When tetragonal Pt8NiPd (P4/m, no. 83) (+1.6% biaxial strain parallel to (001), zero out-of-plane strain) is calculated with HSEsol, the calculated band gap Eg is 0.00 eV.
When hexagonal TaAl (P-6m2, no. 187) is calculated with PBEsol, the average DOS within approximately ±0.2 eV of the Fermi level is 0.491 states/eV per atom, the ⟨vF⟩ is 5.912 10⁵ m/s, the G_VRH is 96.41 GPa, the polycrystalline Young's modulus (Hill) is 241.8 GPa, the elastic constant C11 is 284.7 GPa and the elastic constant C12 is 129.2 GPa.
We ran DD-RSH-CAM on Ca3W2O9 (R-3m) and found that its calculated lowest direct band-gap energy E_dir is 4.987 eV.
We ran LDA on Ba4Te3O (Pm-3m) (remark: doubtful: it includes the strain energy of another functional's geometry) and found that its enthalpy of formation is -1.69 eV per atom.
We ran r²SCAN on Au2Cu2SnSb (I4mm) (-1% biaxial strain in the (001) plane) and found that its strain perpendicular to the (001) plane is 1.413 %.
We ran LDA on hexagonal Cu6AlGe (P-6m2, no. 187) and found that its enthalpy of formation is -0.10 eV per atom.
We ran LDA on tetragonal Al2CTe (I-42d, no. 122) and found that its effective mass of electrons is 0.29 mₑ.
When triclinic InS3 (P1, no. 1) is calculated with rSCAN, the effective mass of electrons is 0.42 mₑ.